DFT results

Calculations on the etch step *InF2 + HCl(g) → *InF2-Cl + H (on 1 O) (HCl splitting its H-Cl bond) on fluorinated bixbyite In₂O₃(111) slab with a bridging F surface density of 3.4 nm⁻² (1.78 nm² surface cell) with r²SCAN+rVV10 yield an In–Cl distance of the newly created bond at the product geometry of 2.41 angstrom.